[DFT (r2SCAN)] technetium germanide Tc3Ge (P63/mmc), (10-10) face: E_vac − E_F = 4.6 eV
[hybrid DFT (HSE06)] double perovskite MgLa2GeO6: calculated energy gap = 6.0 eV
[DFT (r2SCAN)] La3GaHf5Se3S10 (C2/m): bulk modulus = 45 GPa
[DFT (r2SCAN)] Si3B2N6 (I-43m): bulk modulus = 166 GPa
[DFT (r2SCAN)] Pd8Au7In3 (Cmmm), (331) surface (remark: on (331), next to Pd): r²SCAN barrier height ΔE‡ for dissociating adsorbed H2 = 0.22 eV, energy of the H2 dissociation transition state with the r2SCAN functional = -0.05 eV
[DFT (r2SCAN)] Sn15MoGe32Si16 (P-4): maximum local magnetic moment = 1.46 Bohr magnetons, μ_0M = 0.00 T, energy of the lowest non-ferromagnetic order relative to the ferromagnetic state = -4 meV per magnetic atom
[DFT (r2SCAN)] TiAl2Ac2BaO9 (P3m1): shear modulus = 121 GPa, E-modulus = 299 GPa
[DFT (r2SCAN)] Sn7O8 (P21/c): formation energy per atom = -1.4 eV per atom
[DFT (r2SCAN)] alpha′-P4Se3 (Pnma): high-frequency dielectric constant ε_∞ (r2SCAN) = 5.30
[r2SCAN+rVV10] beryllium nickel fluoride BeNiF6 (P21/c): atomic volume = 10 Å3/atom
[DFT (r2SCAN)] InGaP2O8 (C2/m): formation energy per atom = -2.3 eV per atom
[DFT (LDA)] scandium telluride ScTe2 (P-3m1): formation energy per atom = -0.9 eV per atom
[DFT (r2SCAN)] V2Cr2Tl3RbCl12 (Pm) (remark: the magnetic order is undecided): maximum local magnetic moment = 3.36 Bohr magnetons, μ_0M = 0.00 T, energy of the lowest non-ferromagnetic order relative to the ferromagnetic state = -87 meV per magnetic atom
[DFT (r2SCAN)] Tl6AgBa14F46 (P-3): density ρ = 6.05 g cm⁻³, cohesive energy (E_coh) = 4.62 eV per atom, total density of states (TDOS) at E_F = 0.136 per eV per atom
[DFT (r2SCAN)] Bi3Ba8AsSe2 (P1): calculated direct band gap = 1.18 eV
[r2SCAN+U] CoHf4As6O24 (R-3): atomic volume = 15 Å3/atom
[r2SCAN+rVV10] Rb3SbTe4 (Pnma): atomic volume = 43 Å3/atom
[DFT (r2SCAN)] zirconium telluride Zr25Te48 (P2/m): shear modulus = 18 GPa, E-modulus = 44 GPa
[r2SCAN+rVV10] (101) In8As7NS32 surface (P-4) (remark: perhaps lowered by a distortion): specific surface energy = 0.5 J/m2
[r2SCAN+rVV10] mercury tin arsenide HgSn10As30 (R-3m): shear modulus = 16 GPa, E-modulus = 40 GPa
[r2SCAN+rVV10] (012) copper gallium oxide surface (Pna21) (remark: may be polar): specific surface energy = 1.2 J/m2
[r2SCAN+rVV10] La9C48O8 (P-3m1): bulk modulus = 150 GPa
[RPBE] Cu3NiO6 (Cmmm), (021) surface (remark: relaxed again to an a axis 7% longer than its try's): RPBE ΔE_ads(*O) = 2.15 eV
[DFT (r2SCAN)] Ir2RuTi2GeSi (Cc): formation energy per atom = -0.9 eV per atom